DFT results

At the r2SCAN+rVV10 level, Sb1 Se1 Sn2 (space group P4/mmm, tetragonal) shows a volume of 27.5 Å³/atom.
At the r²SCAN level, At1 Au5 Cs8 (space group I4̄, tetragonal) shows a volume of 47.4 Å³/atom.